{"formula": "RbRu2P2", "sg": "I4/mmm", "xc": "r2SCAN+rVV10", "calculated density [g/cm³]": 5.54, "cohesive energy of the solid [eV atom⁻¹]": 4.97, "D(EF) [per eV per atom]": 0.45}
{"formula": "ScTiGe₄", "sg": "Amm2, #38", "xc": "DFT-r2SCAN", "calculated density [g/cm³]": 6.18, "cohesive energy of the solid [eV atom⁻¹]": 4.53, "D(EF) [per eV per atom]": 0.30}
{"formula": "CsCaBr₂Cl", "sg": "Cmcm, #63", "xc": "DFT-PBE", "magnetic moment per atom [μ_B/atom]": 0.0}
{"formula": "V2O3F", "sg": "Cmcm", "xc": "r2SCAN+U+rVV10", "max. atomic moment [μ_B]": 1.45, "magnetic polarization J [T]": 0.56, "energy gain of the FM state over the most stable alternative spin configuration [meV per magnetic atom]": 11}
{"formula": "NdNiGa", "sg": "P-62m", "xc": "DFT-PBE", "bulk modulus B [GPa]": 81}
{"formula": "Ga₃Al₂SbAs₄", "sg": "C2, #5", "xc": "DFT-HSE06", "calculated energy band gap [eV]": 1.7}
{"formula": "K₂AuSb", "sg": "Cmcm, #63", "xc": "DFT-r2SCAN", "magnetic moment per atom [μ_B/atom]": 0.0}
{"formula": "Cs₂Ta₄O₁₁", "sg": "P3m1, #156", "xc": "DFT-PBEsol", "calculated smallest direct band-gap energy Eg,dir [eV]": 2.98}